Within r2SCAN, Ir2Ru [Immm] is found to have a density of electronic states g(E) within roughly 0.2 eV on either side of the Fermi level of 0.838 states/eV per atom, a Fermi-surface average of vF of 6.071 10⁵ m/s, an arithmetic mean of the Voigt and Reuss shear moduli of 245.8 GPa, an aggregate Young's modulus Y (VRH) of 602.7 GPa, a VRH Poisson's ratio of 0.226 and a longitudinal wave velocity of the polycrystalline aggregate of 6.024 km s⁻¹.

Within HSE06, Mg2Pt5Cu [I4/mmm] is found to have a density of electronic states g(E) within roughly 0.2 eV on either side of the Fermi level of 0.468 states/eV per atom.

NbRuIrCo [Pmmm] was studied in HSE06, where its density of electronic states g(E) within roughly 0.2 eV on either side of the Fermi level equals 0.426 states/eV per atom and its Fermi-surface average of vF equals 6.657 10⁵ m/s.

Pt [Fm-3m] (+3% uniaxial strain along [001], other dimensions held) was studied in SCAN, where its density of electronic states g(E) within roughly 0.2 eV on either side of the Fermi level equals 1.672 states/eV per atom, its Fermi-surface average of vF equals 4.527 10⁵ m/s, its Drude plasma energy ħω_p averaged over directions equals 9.041 eV, its Drude plasma frequency for light polarized in the basal plane equals 9.062 eV, its ħω_p,c equals 8.999 eV and its direction-averaged resistivity scaling figure of merit (ρ0λ) equals 3.620 10⁻¹⁶ Ω m². Measurements on unstrained Pt (Fm-3m) find a plasma energy of 6.6 eV (300 K, infrared Drude fit). Measurements on unstrained Pt (fcc, Fm-3m) find a plasma energy of 5.15 eV (optical).